DFT results

La2Zn2In3 (Cmcm, No. 63) was studied in r²SCAN, where its electrons per atom (filled shells, La 5d) equals 2.2, its band centre from the Fermi level (filled shells, La 5d) equals -1.76 eV, its electrons per atom (filled shells, La 4f) equals 0.1, its band centre from the Fermi level (filled shells, La 4f) equals -1.18 eV, its electrons per atom (filled shells, Zn 3d) equals 10 and its band centre from the Fermi level (filled shells, Zn 3d) equals -7.43 eV.
Within r2SCAN+rVV10 shifted to the HSE06 gap, CsBSe3 (P21/c, No. 14) is found to have a refractive index at long wavelengths of 2.22, an electronic permittivity of 4.91, a refractive index at 589 nm of 2.34, a birefringence at long wavelengths of 0.353, a birefringence at 589 nm of 0.474 and a Abbe number of 10.
Within r²SCAN, UCoSn (P-62m, No. 189) is found to have a nearest neighbours (Co–Sn) of 2.67 Å and a nearest neighbours (U–Co) of 2.92 Å.
Within r²SCAN, W2MnB2 (Immm, No. 71) is found to have an electrons per atom (filled shells, W 5d) of 4.9, a band centre from the Fermi level (filled shells, W 5d) of -3.84 eV, an electrons per atom (filled shells, Mn 3d) of 5.8, a band centre from the Fermi level (filled shells, Mn 3d) of -2.73 eV, an electrons per atom (filled shells, B 2p) of 2.6 and a band centre from the Fermi level (filled shells, B 2p) of -5.18 eV.
BaPd2SnSb (P4/nmm, No. 129) was studied in r²SCAN, where its mean Bader basin volume (Ba) equals 26.2 Å³, its mean Bader basin volume (Pd) equals 23.4 Å³, its mean Bader basin volume (Sn) equals 24.6 Å³ and its mean Bader basin volume (Sb) equals 26.1 Å³.
Within r²SCAN, KP3O8 (P-3) is found to have an electrons per atom (filled shells, K 3p) of 6.0, a band centre from the valence band top (filled shells, K 3p) of -10.41 eV, an electrons per atom (filled shells, P 3p) of 1.1, a band centre from the valence band top (filled shells, P 3p) of -6.79 eV, an electrons per atom (filled shells, O 2p) of 4.9 and a band centre from the valence band top (filled shells, O 2p) of -3.04 eV.
Within r²SCAN, Hf3Pd12In (P4/mmm) (remark: metallic, and in good metals electrons carry most of the heat) is found to have a bulk over shear modulus of 2.18, a longitudinal sound speed of 4.84 km/s, a transverse sound speed of 2.58 km/s, a mean sound speed of 2.89 km/s, a Debye temperature of 342 K and a minimum lattice thermal conductivity of 0.88 W/(m K).
Within r²SCAN, Sr3Ag4In4 (Immm, No. 71) is found to have a bulk modulus of 48 GPa.
Li2LaCeS4 (P2/m, No. 10) was studied in HSE06, where its calculated least direct gap equals 2.72 eV.
Mg3MnO4 (Pmmm, No. 47) was studied in r2SCAN+U, where its electron mass (along b) equals 0.36 m_e, its electron mass (along c) equals 0.36 m_e and its electron mass (along a) equals 0.37 m_e.
Within r2SCAN+rVV10, La3SnSb2 (Immm, No. 71) is found to have an interband ε2 (3 eV) of 9.4 and an interband ε2 (5 eV) of 9.1.
Within r²SCAN, CoNi2InB (P4/mmm, No. 123) is found to have a volume of 12 Å³ per atom.
Within r²SCAN, Ti2RuIr (P4/mmm, No. 123) is found to have a plasma frequency of 4.92 eV, a rms Fermi velocity of 4.52 ×10⁵ m/s, a resistivity times mean free path of 9.94 ×10⁻¹⁶ Ω m², a lowest plasma frequency of 4.33 eV, a highest plasma frequency of 5.94 eV and a resistivity times mean free path along best axis of 6.71 ×10⁻¹⁶ Ω m².
Within r2SCAN+rVV10 shifted to the HSE06 gap, C2H2BClF3N (P-1) is found to have an onset of direct absorption at 1 per μm of 6.34 eV, a calculated onset above band gap of 0.08 eV, an onset of direct absorption at 10 per μm of 6.98 eV, a direct absorption at 589 nm of 0.00 per μm and an efficiency of an ideal solar cell 0.5 μm thick by direct absorption of 0.0 %.
ordered Zr0.8Ti0.2 (Ibam, No. 72) was studied in r²SCAN, where its field gradient Vzz (Ti) equals 4.15 ×10²¹ V/m², its field gradient's asymmetry (Ti) equals 0.27, its quadrupole coupling size (Ti) equals 24.8 MHz and its highest NQR line (Ti) equals 5.27 MHz.
MgAgZnAl2 (I4mm) was studied in r²SCAN, where its field gradient Vzz (Zn) equals -5.43 ×10²¹ V/m², its field gradient's asymmetry (Zn) equals 0.00, its quadrupole coupling size (Zn) equals 16.0 MHz, its highest NQR line (Zn) equals 4.80 MHz, its field gradient Vzz (Al) equals -0.22 ×10²¹ V/m² and its field gradient's asymmetry (Al) equals 0.04.
Within r²SCAN, RbKZrO3 (C2/c, No. 15) is found to have an energy above hull of 8 meV/atom, a cohesive energy of 5.31 eV/atom and a density of 3.77 g/cm³.
TiNiBi (Pmma, No. 51) was studied in r2SCAN+rVV10, where its states at the Fermi level equals 0.57 per eV per atom.
Within r²SCAN, Ta4ZnGe (P4/mcc, No. 124) is found to have a mean interband ε2 from 800 to 2500 nm of 28.
Li4CoMnO6 (C2, No. 5) was studied in r2SCAN+U, where its hole mass (at 10° from [101]) equals 2.7 m_e, its hole mass (along b) equals 5.2 m_e and its hole mass (at 9° from [10−1]) equals 10 m_e.
CdZnPdF6 (P-31c, No. 163) was studied in HSE06, where its calculated least direct gap equals 4.20 eV.
LiPtF5 (C2/c, No. 15) was studied in HSE06, where its calculated band gap equals 2.7 eV.
Within r²SCAN, SrLa4Pt4 (I4/m, No. 87) is found to have a mean Bader charge (Sr) of 1.29 e, a mean Bader charge (La) of 1.44 e and a mean Bader charge (Pt) of -1.76 e.
Ca3Bi2O7 (Cmc21, No. 36) was studied in HSE06, where its calculated band gap equals 0.0 eV.
Within r²SCAN, VMoMnFeAl (R3m) is found to have a net moment of 0.0 μB per atom.
Within HSE06, La2Co2Si2C (C2/m, No. 12) is found to have a calculated band gap of 0.0 eV.
Within r2SCAN+rVV10, PtVTe2 (P21/c, No. 14) is found to have a resistivity times mean free path along worst axis of 147 ×10⁻¹⁶ Ω m².
Within r2SCAN+rVV10, NaSr3Sb2H (Immm, No. 71) is found to have a quadrupole coupling size (Sb) of 65.2 MHz, a highest NQR line (Sb) of 18.6 MHz, a field gradient Vzz (H) of 0.24 ×10²¹ V/m², a field gradient's asymmetry (H) of 0.64, a quadrupole coupling size (H) of 0.016 MHz and a highest NQR line (H) of 0.015 MHz.
CaAc2TlN (P4/mmm, No. 123) was studied in r2SCAN+rVV10, where its colour CIELAB (L*) equals 73, its colour CIELAB (a*) equals 2, its colour CIELAB (b*) equals 1 and its colour CIELAB (C*) equals 3.
Within r²SCAN, Sc2Mg2Zn (Cmmm, No. 65) is found to have a net moment of 0.0 μB per atom.
FrScS2 (R-3m, No. 166) was studied in r2SCAN+rVV10 shifted to the HSE06 gap, where its refractive index at long wavelengths equals 2.36, its electronic permittivity equals 5.58, its refractive index at 589 nm equals 2.52, its birefringence at long wavelengths equals 0.078, its birefringence at 589 nm equals 0.102 and its onset of direct absorption at 1 per μm equals 3.13 eV.
Cu3ZnSi (R-3m, No. 166) was studied in r²SCAN, where its electrons per atom (filled shells, Cu 3d) equals 9.8, its band centre from the Fermi level (filled shells, Cu 3d) equals -3.72 eV, its electrons per atom (filled shells, Zn 3d) equals 10, its band centre from the Fermi level (filled shells, Zn 3d) equals -7.64 eV, its electrons per atom (filled shells, Si 3p) equals 3.3 and its band centre from the Fermi level (filled shells, Si 3p) equals -4.01 eV.